Q: What does r2SCAN+rVV10 give for MgPNS2 (R-3, no. 148)?
A: The density is 2.40 g/cm^3, the energy relative to competing phases is 140 meV/atom and the atomization energy per atom is 4.10 eV atom⁻¹.